DFT results

Within r2SCAN+D3(BJ), Bi1 Sb1 Se1 Te2 (C2/m, monoclinic) (+1.6% biaxial strain in the (100) plane, other dimensions held) is found to have a ΔE vs. the undeformed cell of 4.778 meV atom⁻¹ and a mean in-plane stress (negative in compression) of 1.473 GPa. Within optB88-vdW, α-SnO (P4/nmm) (+2.4% biaxial strain in the (001) plane, other dimensions held) is found to have a ΔE vs. the undeformed cell of 10.41 meV atom⁻¹ and a mean in-plane stress (negative in compression) of 3.406 GPa. Within Tersoff (force field), ordered Ge0.25Si0.75 (Fmm2, orthorhombic) (-0.5% uniaxial strain along [001]) is found to have a ΔE vs. the undeformed cell of 0.106 meV atom⁻¹ and a σ (uniaxial, tension positive) of -0.310 GPa. A nanosheet of Mo1 Te2 (-0.5% biaxial strain in its plane) was studied in CHGNet 0.3.0 (machine-learned potential), where its ΔE vs. the undeformed cell equals 0.533 meV atom⁻¹ and its average in-plane stress σ2D (+ tensile, − compressive) equals -0.453 N/m. Within PET-OMat-S+D3(BJ) (machine-learned potential), ordered W0.5Mo0.5S2 (P-6m2, hexagonal) (+0.75% biaxial strain in the (0001) plane) is found to have a ΔE vs. the undeformed cell of 1.639 meV atom⁻¹ and a mean in-plane stress (negative in compression) of 1.967 GPa. Within GGA-PBEsol, LaFeNi4 (P-6m2) (+2.4% biaxial strain in the (11-20) plane, other dimensions held) (remark: doubtful) is found to have a ΔE vs. the undeformed cell of 15.97 meV atom⁻¹. Within PET-MAD-S 1.6+D3(BJ) (machine-learned potential), InGaO3 (R3c) (+3% biaxial strain in the (11-20) plane, other dimensions held) is found to have a ΔE vs. the undeformed cell of 23.47 meV atom⁻¹ and a mean in-plane stress (negative in compression) of 10.54 GPa. Within GGA-PBE, ordered YSc0.5Al0.5N2 (R-3m, rhombohedral) (+1.5% biaxial strain in the (10-10) plane, other dimensions held) is found to have a ΔE vs. the undeformed cell of 7.285 meV atom⁻¹ and a mean in-plane stress (negative in compression) of 6.090 GPa. Within GGA-PBEsol, MgZn2O3 (C2/m) (-0.8% uniaxial strain along [100]) is found to have a ΔE vs. the undeformed cell of 0.483 meV atom⁻¹ and a σ (uniaxial, tension positive) of -1.840 GPa. Within GGA-PBEsol, wurtzite InAs (+0.5% biaxial strain in the (0001) plane) is found to have a ΔE vs. the undeformed cell of 0.365 meV atom⁻¹ and a mean in-plane stress (negative in compression) of 0.589 GPa. CdZnSn2O6 (R3) (+1.12% shear strain between [1-100] and [0001]) was studied in GGA-PBE, where its ΔE vs. the undeformed cell equals 0.108 meV atom⁻¹ and its shear stress equals 0.241 GPa. Within PET-MAD-S 1.6 (machine-learned potential), Hf3 N7 Ti1 Zr3 (I4mm, tetragonal) (-2.4% biaxial strain in the (100) plane) is found to have a ΔE vs. the undeformed cell of 18.56 meV atom⁻¹ and a mean in-plane stress (negative in compression) of -11.04 GPa.